Compound  Case  Theory  Remark  Result
interstitial oxygen in amorphous InGaZnO4  at a site where it rests at charge 0 as a peroxide ion, with O bonded to Ga at 1.95 Å, In at 2.29 Å, and O bonded to Ga at 1.90 Å, Zn at 1.97 Å, Fermi level at the conduction band minimum, against ½O2  HSE06  a learned potential made the glass; not checked against measurements, and a related check on crystals missed; a single hole may be bound too weakly; one site in one model  E^f (q = -1) 0.71 eV
the gas-phase dissociation Mo(NtBu)(NMe2)2 → Mo(NtBu)(NMe2) + NMe2  -  r2SCAN-D4//ωB97X-D3(BJ)  not checked against measurements; a ground state's spin is unsure  dissociation energy at 0 K 2.85 eV
hydroxylated α-cristobalite SiO2(101) with 4.9 single silanols per nm²  etch step (*O)3SiF + HF(g) → (*O)2SiF2 + *OH (HF breaking the Si-O back bond, with a neighbouring group of the surface as the proton's relay), 1.63 nm² surface cell  rev-vdW-DF2//r2SCAN+rVV10  not checked against measurements  binding energy of the reactant on the surface before reaction (negative if bound) -0.62 eV; reaction energy relative to the separated reactants 0.35 eV; reaction energy relative to the separated reactants, at the most favorable site found -0.36 eV
three-step thermal ALD of Rh on the Rh(211) surface with sequential Rh(CH2CHCH2)(CO)2, O2 and H2 exposures  doses: 10 Pa for 2 s then 100 Pa for 10 s then 100 Pa for 10 s, with 5 s purges  a mean-field microkinetic model on r2SCAN+rVV10//rev-vdW-DF2 (worse than guessing on published processes)  this model missed its lab check; every site acts as a step edge in the model; the precursor already loosens a ligand as it lands; the model has no sink for the precursor's carbon, so any that stays limits growth; saturation is unsure, as dense layers rebuild the surface; the slab's lower magnetic state isn't used; self-limited growth; the cycles swing, perhaps falsely, and their mean is taken  net growth per cycle of rhodium at a deposition temperature of 100 °C 0.96 atoms/nm²